Simulation summary

compound & system & functional & remark & E$_{V}$(doped) − E$_{V}$(undoped) with the host cores aligned [eV] & VBM spectral weight [%] & fraction of the valence band edge state on calcium [%] & doping-induced conduction band edge shift (aligned at the host cores) [eV] & conduction-band-edge spectral weight after doping [%] & Ca character at the bottom of the conduction band [%] \\
\hline
Ca-substituted InP (F-43m, 3.12% Ca occupancy on the In site, 6.1×10²⁰ cm⁻³) & neutral dopants in a periodic supercell, lattice constants fixed at the undoped r2SCAN+rVV10 values, without SOC & r2SCAN & not checked against measurements & 0.025 & 96 & 1.7 & 0.084 & 94 & 0.1 \\